## WTaGeSi3 in Cm
r²SCAN results
D_calc: 10.07 g/cm³
average nearest-neighbour interatomic distance: 2.637 Å
lattice parameter along the a axis: 8.673 Å
unit-cell parameter b: 3.269 Å
c: 6.544 Å
lattice parameter β (conventional cell): 112.0 °

## B1 CdS, +1% isotropic strain within the (001) plane
r²SCAN results
D_calc: 5.825 g/cm³
average nearest-neighbour interatomic distance: 2.709 Å
minimum first-shell distance around S: 2.709 Å
distance from sulfur to the furthest atom in its first coordination sphere: 2.757 Å
lattice strain perpendicular to the (001) planes: -0.780 %
expt.: unstrained CdS (hexagonal, P63mc): density = 4.82 g/cm³ (298 K)

## Ag3Cu in I4/mmm, no. 139
r²SCAN results
D_calc: 10.12 g/cm³
average nearest-neighbour interatomic distance: 2.819 Å
lattice parameter along the a axis: 3.987 Å
c: 7.998 Å
mean distance between the silver site and the 12 closest atoms: 2.822 Å

## HfAuIn in Cmcm, no. 63
r²SCAN results
D_calc: 12.63 g/cm³
average nearest-neighbour interatomic distance: 2.906 Å
lattice parameter along the a axis: 3.426 Å
unit-cell parameter b: 22.14 Å
c: 3.400 Å
shortest Au nearest-neighbor distance: 2.855 Å

## Ti2CAs in R3m, no. 160
r²SCAN results
D_calc: 5.716 g/cm³
average nearest-neighbour interatomic distance: 2.270 Å
lattice parameter along the a axis: 3.162 Å
c: 18.38 Å
shortest Ti nearest-neighbor distance: 2.135 Å

## Ni3Si2 in R-3m
r²SCAN results
D_calc: 6.439 g/cm³
average nearest-neighbour interatomic distance: 2.311 Å
lattice parameter along the a axis: 4.814 Å
c: 17.91 Å
mean distance between the nickel site and the 11 closest atoms: 2.437 Å
expt.: Ni3Si2 (orthorhombic, Cmc21): density = 6.71 g/cm³ (calculated from X-ray lattice constants)

## W2GaC in P63/mmc
r²SCAN results
D_calc: 14.09 g/cm³
average nearest-neighbour interatomic distance: 2.275 Å
lattice parameter along the a axis: 3.060 Å
c: 13.07 Å
mean distance between the tungsten site and the 3 closest atoms: 2.118 Å

## BaB2SiTe6 in P1, no. 1
HSE results
D_calc: 5.409 g/cm³
average nearest-neighbour interatomic distance: 2.432 Å
lattice parameter along the a axis: 6.676 Å
unit-cell parameter b: 6.768 Å
c: 6.876 Å
mean distance between the tellurium site and the 2 closest atoms: 2.358 Å

## BaAg3Ga in I4mm, no. 107
r²SCAN results
D_calc: 7.312 g/cm³
average nearest-neighbour interatomic distance: 2.794 Å
lattice parameter along the a axis: 4.885 Å
c: 10.10 Å
mean separation ⟨d⟩ between silver and its 4 closest neighbors: 2.751 Å

## Ba3SiSeS3O in R3m, no. 160
r²SCAN results
D_calc: 4.033 g/cm³
average nearest-neighbour interatomic distance: 2.353 Å
lattice parameter along the a axis: 9.381 Å
c: 10.23 Å
avg. NN distance (S): 2.135 Å
avg. NN distance (Se): 3.225 Å

## RbTaOI3Br in P1, no. 1
r2SCAN+D3(BJ) results
D_calc: 5.435 g/cm³
average nearest-neighbour interatomic distance: 2.561 Å
lattice parameter along the a axis: 3.976 Å
unit-cell parameter b: 7.435 Å
c: 8.392 Å
avg. NN distance (Br): 2.553 Å

## Sn4SSe2Te in P2/m, no. 10
r²SCAN results
D_calc: 5.902 g/cm³
average nearest-neighbour interatomic distance: 2.999 Å
lattice parameter along the a axis: 7.418 Å
unit-cell parameter b: 4.290 Å
c: 7.432 Å
lattice parameter β (conventional cell): 109.5 °